| formula | case | method | remark | core-level P 2p3/2 binding-energy shift (relative to P bonded to 3 O and C in gaseous BuPO3H2, after adding the adsorbate-free surface's work function) [eV] |
|---|---|---|---|---|
| clean W(110) surface | P atom (in C4H10O2P; bonded to 2 O and C, and to W of the surface) of reacted BuPO3H2 (split into C4H10O2P (on W) and OH (on W)), coverage 0.67 × 10¹⁴ cm⁻² | RPBE ΔSCF on r2SCAN+rVV10 geometries | not checked against measurements; other products may be lower | -2.55 |